- ScTaO4 [Pmn21]: HISS+SOC calculated band gap E_g 6.68 eV